First-principles data

* GeSe, 2D sheet, strained +3% along both in-plane axes: DFT-PBE conduction band minimum below the vacuum level 3.82 eV
* CrCl3, 2D sheet: DFT (LDA) conduction band minimum below the vacuum level 5.24 eV
* InSbTe3, 2D sheet: PBE+D3(BJ) (remark: doubtful) conduction band minimum below the vacuum level 4.90 eV
* SnScSbTe4, 2D sheet: DFT-PBE (remark: doubtful) conduction band minimum below the vacuum level 4.96 eV
* WMoS4, 2D sheet, uniaxial ΔL/L0 = +0.75% along the in-plane direction orthogonal to a shortest lattice vector: DFT-PBEsol conduction band minimum below the vacuum level 4.05 eV
* GeSe2, 2D sheet, using the HfSe2 cell parameters: DFT (r2SCAN) conduction band minimum below the vacuum level 5.96 eV
* SnZr2S6, 2D sheet: DFT (r2SCAN) conduction band minimum below the vacuum level 5.95 eV
* SnBiSbS4, 2D sheet: DFT (r2SCAN) (remark: doubtful) conduction band minimum below the vacuum level 5.14 eV
* SnS2, 2D sheet, uniaxially strained by +1.6% along a shortest lattice vector: WC conduction band minimum below the vacuum level 5.34 eV
* Hg6Si2O7, 2D sheet, uniaxially strained by -2.4% along a shortest lattice vector: DFT-PBE conduction band minimum below the vacuum level 3.57 eV
* In4TeS3, 2D sheet, strained +3% along both in-plane axes: DFT-PBE (remark: doubtful) conduction band minimum below the vacuum level 3.96 eV
* InTe, 2D sheet: DFT-PBE conduction band minimum below the vacuum level 4.09 eV
* Zr4S5Se3, 2D sheet, strained +3.2% along both in-plane axes: DFT (r2SCAN) conduction band minimum below the vacuum level 5.12 eV
* Ge4NBr4Cl, sheet: DFT (LDA) (remark: doubtful) conduction band minimum below the vacuum level 3.87 eV
* Al2InGaTeSe3, 2D sheet, strained -2% along both in-plane axes: DFT (LDA) (remark: doubtful) conduction band minimum below the vacuum level 4.10 eV
* WSSe, 2D sheet: DFT (LDA) (remark: doubtful) conduction band minimum below the vacuum level 4.16 eV
* ZrSnS2Se2, 2D sheet, strained +3% along both in-plane axes: RPBE conduction band minimum below the vacuum level 5.60 eV
* SnBiSbTe4, sheet: DFT-PBE conduction band minimum below the vacuum level 4.40 eV
* SnSSe, 2D sheet, strained +6% along both in-plane axes: PBE+SOC (remark: doubtful) conduction band minimum below the vacuum level 5.34 eV
* Ge2PBr, 2D sheet, strained +2.4% along both in-plane axes: DFT (r2SCAN) conduction band minimum below the vacuum level 4.59 eV
* SnBiInTe4, 2D sheet: HSE06@PBE (remark: doubtful) conduction band minimum below the vacuum level 4.46 eV
* CuF2, 2D sheet, strained +2.4% along both in-plane axes: rSCAN conduction band minimum below the vacuum level 6.48 eV
* HfNBr, 2D sheet, strained +3% along both in-plane axes: revTPSS conduction band minimum below the vacuum level 4.49 eV
* MgP2SnS6, 2D sheet, strained -0.8% along both in-plane axes: DFT-PBEsol conduction band minimum below the vacuum level 3.84 eV